Simulation summary

According to r2SCAN + SOC + Boltzmann transport with a constant mean free path, BaSn<sub>3</sub> (space group P6<sub>3</sub>/mmc, No. 194) (DFT-r2SCAN optimised crystal structure) (remark: the same calculation in r2SCAN missed its lab check; so anisotropic that a polycrystal's value can lie far from the mean) has an apparent carrier concentration from the magnitude of the mean Hall coefficient at 295 K of 0.699 ×10²² cm⁻³ and a Hall mobility per nanometre of carrier mean free path (T = 295 K) of 4.53 cm²/(V s).
According to a collision-limit estimate on CCSD(T)//PBE0-D3(BJ) with Lindemann falloff, the gas-phase reaction Si(CH3)3(OC(CH3)(CHC(CH3)(O))) → Si(CH3)3(OC(CH3)(CHCO)) + CH3 (remark: not checked against measurements) has a decadic logarithm of the maximum rate coefficient in s⁻¹ at 300 °C in 100 Pa of N<sub>2</sub> of -12.7.
At the r2SCAN+rVV10//rev-vdW-DF2 level, the reaction Ir(CH2CHCHCH2)Cp(g) + 81/8 O2(g) → Ir(s) + 9 CO2(g) + 13/4 H2(g) + 9/4 H2O(g) (remark: this method missed its lab check, putting depositions too far uphill) shows a ZPE-uncorrected reaction energy (electronic energies only) of -42.03 eV, a Gibbs reaction energy at 200 °C, all gases at 1 bar each of -44.03 eV, a Gibbs reaction energy at 300 °C, all gases at 1 bar each of -44.39 eV and a Gibbs reaction energy at 400 °C, all gases at 1 bar each of -44.77 eV.
At the LAK on r2SCAN geometries level, an O atom (bonded to 3 In and 1 Ga at 1.87 to 2.32 Å) in amorphous In-Ga mixed oxide with a molar In-to-Ga ratio of 3:1 (non-defective cell, melt-quench realization 4) (remark: such values missed their lab check; a learned potential made the glass) shows a ¹⁷O QCC (C_Q) of 2.09 MHz.
At the HISS level, interstitial H in amorphous In-Ga-Zn oxide (In:Ga:Zn = 2:2:1) (mean over samples, Fermi level at the conduction band minimum, against ½H2) (remark: a learned potential made the glass; the activation energy is too high, to judge by measurements) shows an E<sub>f</sub> + E<sub>m</sub> (lowest formation energy, long-range migration barrier), q = +1 of 0.71 eV.
At the ωB97X-D3(BJ) level, gaseous TiCl3(NHtBu) (name: (tert-butylamido)trichlorotitanium) shows a q<sub>Hirshfeld</sub>(Ti) of 0.44 e, a lowest Hirshfeld partial charge on any Cl atom of -0.17 e, a max. Hirshfeld charge on one Cl atom of -0.15 e and a Hirshfeld charge on the tert-butylamido ligand of 0.04 e.
According to RPBE//rev-vdW-DF2, the reaction 5 Al3Sc(s) + Al(CH3CH(CH2)CH3)3(g) → 4 Al4C3(s) + 5 ScH2(s) + 17/2 H2(g) (remark: this method missed its lab check, putting depositions too far uphill) has a ZPE-uncorrected reaction energy (electronic energies only) of 3.60 eV, a Gibbs reaction energy at 200 °C, all gases at 1 bar each of -2.31 eV, a Gibbs reaction energy at 300 °C, all gases at 1 bar each of -2.93 eV and a Gibbs reaction energy at 400 °C, all gases at 1 bar each of -3.59 eV.
At the ωB97M-V/SMD//B3LYP-D4 with no outer waters level, [Ni(H<sub>2</sub>PO<sub>4</sub>)(H<sub>2</sub>O)<sub>5</sub>]+ (solvent: water) (octahedral, triplet, ligand bound by 1 phosphoryl O, protonated at phosphoryl O ×2; ligand, in any protonation state: phosphate) shows an energy of the highest occupied molecular orbital of -10.653 eV, a lowest virtual orbital energy ε<sub>L</sub> (possibly a diffuse state) of 0.456 eV, a solvation free energy (continuum model) of -363.1 kJ/mol and an electric dipole moment with respect to the center of mass of 13.05 D.
At the binary-encounter-Bethe (BEB) theory on Hartree-Fock orbitals with an ωB97M-V threshold level, gaseous TeMeBr (name: bromo(methyl)tellurium) (remark: not checked against measurements) shows a total ionization cross section at an incident electron energy of 70 eV of 12.1 Å², a total ionization cross section at an incident electron energy of 100 eV of 11.2 Å², a total ionization cross section at an incident electron energy of 200 eV of 8.31 Å², a total ionization cross section at an incident electron energy of 500 eV of 4.62 Å² and a total ionization cross section at an incident electron energy of 1000 eV of 2.74 Å².
At the r2SCAN+rVV10 on rescaled rev-vdW-DF2 geometries level, subsurface interstitial P under the Si-terminated tetragonal MoSi2(112) surface (1.2 P atoms/nm², most stable site 2.15 to 4.3 Å deep) (remark: the same calculation in rev-vdW-DF2 missed its lab check on pure metals; metastable, as a structure with a displaced host atom lies over 1 eV lower) shows a ΔE<sub>abs</sub> for PH<sub>3</sub>(g) → P(abs) + 3/2 H<sub>2</sub>(g) (negative if exothermic) of 5.44 eV and an energy difference ΔE with respect to P at the surface adsorption site of 6.42 eV.
According to PBEsol, the antipolar Pbca phase of Hf<sub>0.5</sub>Zr<sub>0.5</sub>O<sub>2</sub> with Ba substituted on 6.25% of the cation sites and 3.12% of the O sites vacant for charge compensation (fully relaxed, single Hf<sub>15</sub>Zr<sub>15</sub>Ba<sub>2</sub>O<sub>62</sub> SQS) (remark: not checked against measurements) has a pseudocubic lattice parameter, shortest axis of 5.006 Å, a b<sub>pc</sub> (a<sub>pc</sub> ≤ b<sub>pc</sub> ≤ c<sub>pc</sub>) of 5.121 Å and a largest pseudocubic lattice parameter of 5.278 Å.
According to r²SCAN, Fe on Si's site in diamond cubic Si (space group Fd-3m) (net spin 3 μB at charge +1 and 4 μB at charge 0) (remark: the spin is unsure; such energies were too low in their lab check) has a vertical emission energy for radiative electron capture at charge state +1 of 0.67 eV, an E<sub>abs</sub> for electron photoemission to the conduction band from q = 0 (vertical) of 0.74 eV and a vertical photoionization energy for hole emission from charge state +1 of 0.10 eV.
At the DD-r2SCAN level, Sc on Ga's site in InGaZnO4 (space group P2/m) (with its cations ordered, in its lowest form at each charge) (remark: not checked against measurements) shows a lowest principal value of the force dipole tensor at defect charge q = 0 (positive when it dilates the crystal) of 6.0 eV, an intermediate eigenvalue of the elastic dipole tensor in charge state 0 (positive for lattice expansion) of 7.8 eV and a largest eigenvalue of the defect force-dipole tensor at charge 0 (positive when the defect expands the lattice) of 8.0 eV.
At the transition-state theory on rev-vdW-DF2//r2SCAN+rVV10 level, the reaction Ru(EtCp)2 → Ru(EtCp)* + EtCp* (Ru(EtCp)2 = bis(ethylcyclopentadienyl)ruthenium) at a full inhibitor layer of butanethiol (bound by BuSH → C4H9S* + ½ H2; 5.9 per nm²) on bare molybdenum(110) (lateral cell area 1.54 nm², under 10 Pa of gas) (remark: not checked against measurements; from a constrained structure, not a true saddle; the final products' energy is unknown; the inhibitors move aside, over an unknown barrier; with estimated vibrations) shows a log10 of the net rate per site in s⁻¹ at 150 °C, ignoring competing reactions of -94.4, a log10 of the net rate per site in s⁻¹ at 250 °C, ignoring competing reactions of -76.7 and a log10 of the net rate per site in s⁻¹ at 350 °C, ignoring competing reactions of -64.6.
At the r2SCAN+rVV10 level, the 3-cation-layer brookite TiO<sub>2</sub>(111) slab in vacuum (bare slab, Miller indices for a 9.2 × 5.4 × 5.1 Å cell) (remark: not checked against measurements) shows an average bond length d<sub>avg</sub> in cation layer 1 from the surface (mean of both sides of the slab) of 1.898 Å and an average bond length d<sub>avg</sub> in cation layer 2 from the surface (mean of both sides of the slab) of 1.936 Å.
According to transition-state theory on r2SCAN+rVV10 (no better than guessing on published processes), the initial uptake of methoxo(methyl)bis(methylcyclopentadienyl)hafnium with no inhibitor on clean (110) surface of tungsten in comparison with amorphous SiO<sub>2</sub> bearing 4.1 OH per square nanometer (precursor gas at 10 Pa) (remark: this method missed its lab check on sticking probabilities; first steps on ideal surfaces, not a film's selectivity; one patch of a glass that a learned potential made; the reference surface relaxed to a lower form; the slab has a lower form; this approach missed its lab check on selectivity; uptake on W(110) may be too high) has a decadic logarithm of the uptake rate ratio r(W(110))/r(SiO<sub>2</sub>) at 150 °C of 0.1, a decadic logarithm of the uptake rate ratio r(W(110))/r(SiO<sub>2</sub>) at 250 °C of 0.8 and a decadic logarithm of the uptake rate ratio r(W(110))/r(SiO<sub>2</sub>) at 350 °C of 1.8.